First-principles data

crystal & case & method & remark & core-electron binding energy shift ΔCEBE of In 3d from the In mean in the defect-free film [eV] \\
\hline
In$_{2}$O$_{3}$ in the amorphous phase & In atom (with a share of the trapped electrons; neighbours O at 2.06, 2.14, 2.15, 2.24 and 2.28 Å; nearest metal In at 3.04 Å; 2.02 Å from the defect) at an O vacancy (charge 0; the missing O was bonded to 4 In; nearest metals In at 1.9 Å, In at 2.0 Å, In at 2.4 Å, In at 2.5 Å and In at 3.6 Å) & HSE06 ΔSCF on r²SCAN geometries & not checked against measurements; a learned potential made the glass; it may ionize in a larger cell & -0.53 \\